{"formula": "MgCo6Si6", "sg": "P6/mmm", "xc": "DFT-PBEsol", "volume [Å^3/atom]": 11.6}
{"formula": "Al6AsP2Sb3", "sg": "Cm", "xc": "DFT-PBEsol", "volume [Å^3/atom]": 25.1}
{"formula": "Ba4TiSn3O12", "sg": "Im-3m", "xc": "MACE-MPA-0 (machine-learned potential)", "volume [Å^3/atom]": 14.2}
{"formula": "PtPdGeSi", "sg": "No. 26", "xc": "SevenNet-l3i5 (machine-learned potential)", "volume [Å^3/atom]": 16.0}